Calculated properties

Within r2SCAN+U, YTiF₆ in Immm, No. 71 is found to have a density of 2.91 g/cm³ and an energy above competing phases of 56 meV/atom.
SrAgTeF in P4/nmm, No. 129 was studied in r2SCAN, where its density equals 6.24 g/cm³, its energy above competing phases equals -16 meV/atom and its cohesive energy equals 4.11 eV/atom.
TiTeI in R3m was studied in r2SCAN+rVV10 (remark: the magnetic order is undecided), where its net moment equals 0.0 μB/atom.
Within HSE06, Na3Sc2(PO4)3 in Cc is found to have a net moment of 0.0 μB/atom.
Within r2SCAN, CrNiP in Pnma is found to have a density of 6.62 g/cm³, an energy above competing phases of -121 meV/atom, a cohesive energy of 4.45 eV/atom and a states at Fermi level of 0.15 per eV per atom.
Li₈O(BO₃)₂ in P1̄, No. 2 was studied in r2SCAN, where its density equals 2.15 g/cm³, its energy above competing phases equals 32 meV/atom and its cohesive energy equals 4.95 eV/atom.
LiGd₂Os in Fm3̄m, No. 225 was studied in PBEsol, where its energy to lift an f electron into the empty bands, in the Hubbard-I limit equals 7.2 eV.
Gd2NiSiI in P63mc was studied in r2SCAN+rVV10, where its density equals 7.43 g/cm³, its energy above competing phases equals -96 meV/atom, its cohesive energy equals 5.02 eV/atom and its states at Fermi level equals 0.10 per eV per atom.